Simulation summary

Crystal & Symmetry & Functional & Result \\
\hline
TlAl$_{3}$(BO$_{3}$)$_{4}$ & #155 & r2SCAN+rVV10, averaged at 300 K & mean hole mass 8.06 mₑ \\
Ag$_{2}$MgGeS$_{4}$ & #82 & r2SCAN, averaged at 300 K, over all directions & mean hole mass 2.03 mₑ \\
SrAu$_{2}$SnSe$_{4}$ & #23 & r2SCAN, averaged at 300 K, over all directions & mean hole mass 0.61 mₑ \\
gallium oxychloride & #29 & r2SCAN, averaged at 300 K, over all directions & mean hole mass 3.24 mₑ \\
LiBiTiO4 & P2/c & r2SCAN+rVV10, without spin-orbit coupling, averaged at 300 K, over all directions & mean hole mass 1.91 mₑ \\
Cs$_{2}$AgI$_{3}$ & #62 & r2SCAN+rVV10, without spin-orbit coupling, averaged at 300 K, over all directions & mean hole mass 2.81 mₑ \\
Sr3C4Te & C2/m & r2SCAN, averaged at 300 K, over all directions & mean hole mass 0.78 mₑ \\
YAg$_{3}$Si$_{2}$O$_{7}$ & #176 & r2SCAN, averaged at 300 K, over all directions & mean hole mass 12.35 mₑ \\
KNaAg$_{4}$V$_{2}$O$_{8}$ & #2 & r2SCAN+rVV10, without spin-orbit coupling, averaged at 300 K, over all directions & mean hole mass 1.69 mₑ \\
dysprosium aluminate & #62 & r2SCAN+rVV10, without spin-orbit coupling, averaged at 300 K, over all directions & mean hole mass 2.34 mₑ \\
Ba$_{4}$Sn$_{3}$O$_{10}$ & #139 & a calculation of effective masses (r2SCAN on HSE06's structure, without spin-orbit coupling) & mean hole mass 4.22 mₑ; hole mass in the lightest direction 3.99 mₑ; hole mass in the heaviest direction 4.35 mₑ; density-of-states mass of the holes 8.27 mₑ; holes' distance to the next band at their edge 0.04 eV; holes' least distance to the next band, among the states near their edge 0.00 eV \\
InGeAsO6 & P312 & r2SCAN+rVV10, averaged at 300 K & mean hole mass 4.42 mₑ \\